C2Mg (P42/mnm)
functional: HSE06
theoretical band gap Eg: 3.8 eV

Bi2KLiMg2 (P-3m1)
functional: HSE06
theoretical band gap Eg: 1.2 eV

MnVI6 (Fdd2)
functional: r2SCAN+rVV10
theoretical band gap Eg: 0.0 eV

AsNaSr (P63/mmc)
functional: r²SCAN
theoretical band gap Eg: 1.1 eV

H2Mn2V (C2/m)
functional: r²SCAN
theoretical band gap Eg: 0.0 eV

hexagonal GeSb4Te7
functional: vdW-DF-cx
theoretical band gap Eg: 0.1 eV
experimental value: GeSb4Te7 (amorphous): optical gap 0.5 eV (film, optical transmission)

In2Te3 (Imm2)
functional: HSE06
theoretical band gap Eg: 0.9 eV
experimental value: In2Te3 (α, F-43m): band gap 1.2 eV (0 K)

thortveitite-type Er2O7Si2
functional: GW (G₀W₀@r2SCAN)
remark: 4f levels left out
theoretical band gap Eg: 7.7 eV

FeO8RbTi3 (Cm)
functional: r2SCAN+U
theoretical band gap Eg: 2.7 eV

Co2Al2Si (P-4c2)
functional: r²SCAN
theoretical band gap Eg: 0.0 eV

CrGeO4 (C2/m)
functional: r2SCAN+U
theoretical band gap Eg: 0.0 eV

CN2Tl2 (C2/m)
functional: HSE06
theoretical band gap Eg: 2.2 eV